formula & case & functional & remark & Arrhenius E$_{a}$ of the reaction from the adsorbed state at 250 °C [eV] & base-10 logarithm of the unimolecular rate constant from the adsorbed state in s⁻¹ at 250 °C & log10 k$_{r}$ (reverse reaction, k$_{r}$ in s⁻¹) at 250 °C & log10 γ (γ = reaction probability per collision) at 250 °C \\
\hline
amorphous SiO2 with 4.1 OH per nm² & reaction O-H* + Ru(EtCp)2 → O-Ru(EtCp)* + EtCpH (Ru(EtCp)2 = bis(ethylcyclopentadienyl)ruthenium) at a full inhibitor layer of butanoic acid (bound by nPrCOOH + OH* → C4H7O2* + H2O; 3.4 per nm²), less one molecule per cell,, 1.45 nm² cell, gas at 10 Pa & transition-state theory on HSE06-D3(BJ)//r²SCAN+rVV10 & not checked against measurements; an unconfirmed saddle; one patch of a glass that a learned potential made; the slab has a lower form; with estimated vibrations & 2.17 & -9.8 & 7.3 & -21.5 \\